{"formula": "monoclinic hafnium dioxide", "case": "(Hᵢ + Nᵢ) complex, net spin 1 μB at charge +1 and 0 μB at charge 0, in a metastable form at charge 0", "xc": "DFT-r2SCAN", "remark": "one charge is never the lowest (negative U); the host also self-traps holes; such energies were too low in their lab check", "vertical emission energy for radiative hole capture at charge state 0 [eV]": 0.19, "optical ionization energy (vertical) for hole detrapping from charge +1 [eV]": 2.83}